Computed values

compound & space group & system & theory & remark & result \\
\hline
delafossite PdCoO$_2$ & R$\bar{3}$m & platinum at the palladium position ($\mathrm{Pt_{Pd}}$), 14.3% Pt doping & BLYP & - & electronic density of states near the Fermi level (within about 0.4 eV) 0.311 states/eV per atom \\
hexagonal PbSe(10$\bar{1}$0) surface & P6$_3$/mmc & t$_{film}$ = 3.6 Å & DFT (r2SCAN) & - & work function 4.36 eV \\
NbMoW4CN5 & Pm & - & PET-MAD-S 1.6 (machine-learned potential) & - & transverse sound velocity v$_t$ of the polycrystalline aggregate 3.098 km s⁻¹; elastic Debye temperature θ$_D$ 474.0 K \\
cubic WIr$_3$(111) surface & Pm$\bar{3}$m & t$_{film}$ = 4.5 Å & DFT (r2SCAN) & - & mean NN distance 2.566 Å; film thickness t from the outermost nuclear positions 2.123 Å; minimum atomic pair distance r$_{min}$ 2.566 Å \\
monoclinic Sc$_2$InHf$_2$N$_5$ & C2/m & neutral nitrogen vacancy defect ($\mathrm{Vac_{N}}$) (next to 3 Hf and 3 In), 30-atom cell, μ$_i$ = μ$_i$(pure element) & MACE-MPA-0 (machine-learned potential) & - & E$_f$ 1.40 eV \\
Si8Ge3Sn5 & P1 & neutral Si vacancy (site 1 of 8), 32-atom cell & DFT-PBEsol & - & calculated E$_{LUMO}$ − E$_{HOMO}$ 0.000 eV \\
WAlO4 & C2/m & Hf substituting for W, 1 in 8 & DFT (r2SCAN) & - & unit cell dimension a 9.131 Å; unit cell dimension b 5.782 Å; cell length c 4.567 Å; ⟨d⟩ from the doped site to its 6 NNs 2.060 Å; relative change in volume per atom 1.443 % \\
rhombohedral ordered HfAs$_{0.5}$P$_{0.5}$ & R3m & - & DFT (r2SCAN) & - & electronic density of states near the Fermi level (within about 0.2 eV) 0.129 states/eV per atom \\
rhombohedral Ti$_2$In$_2$N(11$\bar{2}$0) surface & R$\bar{3}$m & t$_{film}$ = 10.9 Å & DFT (r2SCAN) & - & mean NN distance 2.359 Å; film thickness t from the outermost nuclear positions 9.817 Å; minimum atomic pair distance r$_{min}$ 1.936 Å \\
La2YScO6 & P21/c & - & MACE-MPA-0 (machine-learned potential) & - & maximum zone-centre vibrational frequency of the computational cell 598.6 cm^-1; mixing enthalpy with respect to Pnma LaScO$_3$ and Pnma LaYO$_3$ 11.44 meV atom⁻¹ \\
tetragonal ordered Mg$_{0.375}$Cd$_{0.375}$Zn$_{0.25}$S & P$\bar{4}$ & neutral zinc vacancy defect ($\mathrm{Vac_{Zn}}$) (site 1 of 2), 32-atom supercell & mBEEF & - & total magnetic moment per cell 2 μB; maximum site-projected spin moment 0.296 μB \\
monoclinic HfPt$_3$Se$_8$ & C2/m & - & HSE06+D3 & - & unit cell dimension a 13.55 Å; unit cell dimension b 3.695 Å; cell length c 12.52 Å; crystallographic density D$_x$ 8.320 g/cc; mean NN distance 2.512 Å; conventional-cell β 117.3 ° \\
SrRhAl4Si2 & P4/mmm & - & DFT (r2SCAN) & - & unit cell dimension a 4.202 Å; cell length c 8.318 Å \\
monoclinic UCrO$_4$(001) surface & P2$_1$/c & t$_{film}$ = 10.7 Å & PBEsol+U & doubtful: it includes the strain energy of another functional's geometry & surface energy γ 1.20 J m-2 \\
orthorhombic Mg$_2$LaTaN$_4$ & Pmn2$_1$ & phosphorus at the nitrogen position ($\mathrm{P_{N}}$) (site 1 of 3), 1 of 16 replaced & DFT-PBEsol & - & calculated max. energy gap near E$_F$ 2.221 eV; calculated E$_{LUMO}$ − E$_{HOMO}$ 2.221 eV \\
monoclinic Nb$_3$WMo$_6$(010) surface & P2$_1$/m & t$_{film}$ = 4.5 Å & HSE12s & doubtful: it includes the strain energy of another functional's geometry & surface energy γ 3.14 J m-2 \\